r2SCAN on HSE06 geometries predicts that a defect pair of substitutional B on the Ga site and the Ga self-interstitial in wurtzite GaN in No. 186 (charge 0, spin 1/2, about Cs symmetry, nucleus: Ga with 4 N at 1.97 to 2.01 Å, 2.5 Å from the atom with the most spin) (remark: the isotropic part lacks core polarization; in a test radical the isotropic part was over 25% off the all-electron value) has a gallium-69 contact hyperfine constant of 40.1 MHz and a dipolar hyperfine coupling T(⁶⁹Ga) (A∥ = A_iso + 2T) of 4.85 MHz.